Calculated properties

Crystal, System, Functional, Remark, Thermodynamic charge-state transition energy (0/-1) measured from the valence band top of amorphous In3GaZn2O8 [eV], Thermodynamic charge-state transition energy (-1/-2) measured from the valence band top of amorphous In3GaZn2O8 [eV]
O_i near the a-HfO2/a-In3GaZn2O8 interface, "0.3 Å into the amorphous In3GaZn2O8 from interface 2, bonded to 1 Hf + 1 In + 1 O at charge 0, bonded to 2 Hf + 1 In at charge -2", TASK, one site in one model; a metastable level in HSE06; the glass itself may hold the carrier; not converged with the cell's size; its depth differs with its charge; the same calculation in HSE06 missed its lab check, 1.92, 0.58
O_i near the a-Al2O3/a-In3GaZn2O8 interface, "2.5 Å into the amorphous In3GaZn2O8 from interface 2, bonded to 1 Ga + 2 In + 1 Zn at charge +1, bonded to 3 In + 1 Zn at charge -2", TASK, one site in one model; a metastable level in HSE06; the glass itself may hold the carrier; not converged with the cell's size; the same calculation in HSE06 missed its lab check, 1.28, 0.79